DFT results

compound, space group, case, functional, remark, result, observed
cubic SrTiO3, -, P = 4.5 GPa, TASK, doubtful, direction-averaged hole mass m_h (harmonic mean) 1.164 m₀, -
In2Ga2P3Sb, Amm2, -, PET-OMAD-S (machine-learned potential), -, lowest ω_opt(Γ) (< 0 if imaginary) 40.28 cm^-1, -
Mg2Sb3AsO12, Cmm2, -, MACE-MPA-0 (machine-learned potential), -, G_VRH 98.11 GPa; polycrystalline Young's modulus (Hill) 246.2 GPa; polycrystalline Poisson's ratio ν (Hill average) 0.255; v_L (polycrystal) 7.270 km s⁻¹; isotropic aggregate V_S 4.171 km s⁻¹; Debye temperature Θ_D from the average sound velocity 617.7 K, -
TaMn2 Laves phase, -, -, CHGNet 0.3.0 (machine-learned potential), -, lowest ω_opt(Γ) (< 0 if imaginary) 23.02 cm^-1, -
MnNiP, P-62m, -1.6% equibiaxial strain in (11-20), PET-OMat-S (machine-learned potential), -, strain-induced change in total energy 4.706 meV/atom; mean in-plane stress (negative in compression) -4.272 GPa, -
V5B2Si, I4/mcm, -0.8% equibiaxial strain in (100), r2SCAN meta-GGA, -, lattice parameter c 10.62 Å; volumetric mass density 5.768 g cm⁻³; mean NN distance 2.166 Å; shortest Si–neighbor distance in the first coordination shell 2.441 Å; distance from silicon to the furthest atom in its first coordination sphere 2.655 Å; strain along the (100) plane normal 0.362 %, "unstrained V5B2Si (T2, I4/mcm): a = 5.81, c = 10.79 Å (X-ray powder diffraction)"
In2Ga3AlN6, Cm, -1.5% equibiaxial strain in (001), DFT-LDA, -, electron band mass 0.14 m₀, -
HfTi2VS8, Pmmm, -1% biaxial strain in the (100) plane, DFT (PBE), -, distance from titanium to the furthest atom in its first coordination sphere 2.577 Å; strain along the (100) plane normal 1.039 %, -